Calculations on Ga substituting for Cd in Cs2CdNiF6 (Fm-3m) (1 in 4) with AM05+U (remark: not the ground state) yield a net spin moment of the cell of 7 μB and a largest spin moment on one atom of 1.846 μB.
With PBEsol, we obtain for the (1 0 0) surface plane of O<sub>4</sub>Sn<sub>3</sub> (No. 55) (18.2 Å film) a surface energy of 0.27 J/m2.
Calculations on Pt5Ag (Cmmm) with WC yield a computed band gap of 0.00 eV.
With r2SCAN, we obtain for In substituting for Sn in Cd3SnSe4 (I-42m) (1 in 4) a computed widest gap near the Fermi level of 0.332 eV and a computed gap between filled and empty levels of 0.000 eV.
Calculations on CaGe<sub>4</sub>O<sub>9</sub> (No. 5) with LAK (remark: doubtful: it includes the strain energy of another functional's geometry) yield a formation energy of -2.15 eV/atom.
With PET-OMAD-S (machine-learned potential), we obtain for C<sub>2</sub>HfTi (No. 59) a volume of 11.1 Å³/atom.
Calculations on Hf3Ti2In (Cmmm) with PET-OMAD-S (machine-learned potential) yield a lowest optical phonon at the zone centre (negative if imaginary) of 93.62 cm⁻¹.
With PBEsol, we obtain for the (11-20) surface plane of Cd<sub>3</sub>HgS<sub>2</sub>Te<sub>2</sub> (No. 156) (10.9 Å film) a surface energy of 0.18 J/m2.
Calculations on In substituting for Au (next to 8 Au and 2 Zn) in BaAu11Zn (C2/m) (9.09% In) with r2SCAN+SOC yield a density of states within about 0.4 eV of the Fermi level of 0.249 states/eV per atom.
With r2SCAN, we obtain for a Ga dopant on an As site (site 1 of 3) in As<sub>4</sub>Co<sub>3</sub>La<sub>2</sub>Rh (No. 21) (1 in 12) a lattice constant a of 5.980 Å, a lattice constant b of 6.001 Å, a lattice constant c of 9.556 Å, a mean distance from the doped site to its 4 nearest neighbours of 2.427 Å and a change in volume per atom of -0.004 %.
Calculations on Cd<sub>3</sub>O<sub>2</sub>S (No. 9) with RS-DDH yield a computed widest gap near the Fermi level of 1.174 eV and a computed gap between filled and empty levels of 1.174 eV.
With r2SCAN, we obtain for FeZn2 (I41/amd) a volume of 13.0 Å³/atom.
Calculations on Be substituting for Zn in Ag2ZnSiO4 (Pc) (1 in 4) with HSE06 yield a substitution energy of -2.21 eV.
Calculations on Ag<sub>2</sub>Co<sub>8</sub>Nb<sub>5</sub>Ti (No. 10) with PET-OMat-S (machine-learned potential) yield a shear modulus (Hill average) of 51.84 GPa, a Young's modulus (Hill average) of 141.5 GPa, a highest zone-centre vibration of the computed cell of 272.4 cm⁻¹, an energy of mixing from Ti3Co4Ag and Nb3Co4Ag in the R-3m structure of -6.189 meV/atom, a Poisson's ratio (Hill average) of 0.365 and a longitudinal speed of sound in a polycrystal of 5.255 km/s.
Calculations on the (10-10) surface of Mg4Rh2PtAu (R-3m) (5.1 Å film) with r2SCAN yield a mean distance to the nearest neighbour of 2.611 Å, a distance between the film's outermost nuclei of 3.958 Å and a shortest distance between two atoms of 2.553 Å.
Calculations on enargite-type Cu<sub>3</sub>S<sub>4</sub>Sb with HSE06 yield a density of states within about 0.4 eV of the Fermi level of 0.024 states/eV per atom.
Calculations on a neutral Al-on-Ru antisite in RuCo2PtAl4 (Cmmm) (32-atom cell) with r2SCAN yield a mean outward shift of the defect site's first shell of neighbours of 0.095 Å and a largest shift of a host atom of 0.097 Å.
With r2SCAN, we obtain for the (1 0 0) surface plane of PtTa<sub>4</sub> (No. 87) (10.6 Å film) a density of states within about 0.2 eV of the Fermi level of 0.737 states/eV per atom.
Calculations on a neutral Sr vacancy in SrZnSbF (P4/nmm) (32-atom cell, from the pure elements) with SevenNet-0+D3(BJ) (machine-learned potential) yield a formation energy of 3.88 eV.
With N12, we obtain for the (1 1 0) surface plane of PtTa (No. 63) (10.8 Å film) a density of states within about 0.2 eV of the Fermi level of 1.039 states/eV per atom.
Calculations on a P dopant on a N site (next to 1 Hf and 5 Ti) in HfN<sub>4</sub>Ti<sub>5</sub>Zr<sub>2</sub> (No. 25) (1 in 12) with HSE06 yield a substitution energy of 1.96 eV.
Calculations on a slab cut parallel to the (010) plane of MoSiTa (about 12 Å thick ({100} on the underlying tetragonal axes), with Nb for the outermost Ta) with PBEsol+DMFT yield a largest lasting moment of a d shell in the paramagnet of 0.296 μB, a largest instantaneous moment of a d shell of 1.834 μB and a mass enhancement of the quasiparticles of 1.113.
Calculations on the (11-20) surface of BaHfAu2Ga2 (P-6m2) (8.9 Å film) with HSE06 yield a work function of 3.51 eV.
With HSE12s, we obtain for a vanadium dopant on a Pt site (next to 6 Se) in PtSeTe (No. 12) (1 in 12) a net spin moment of the cell of 1.994 μB and a largest spin moment on one atom of 1.965 μB.